Within EAM (force field), CoNiAl2 (P4/mmm) is found to have an average volume per atom of 12 Å³/atom.